DFT results

formula; space group; case; functional; calculated smallest direct gap [eV]
ZrSiC2; R3m, no. 160; under uniaxial strain of +2.25% in the [0001] direction, other dimensions fixed; mBJ; 1.462